crystal	space group	case	method	remark	formation energy [eV]
SrAuAs	P-6m2, hexagonal	Au_As⁰, 24-atom supercell, elemental reference states	rMS-RPBEl	doubtful: it includes the strain energy of another functional's geometry	0.98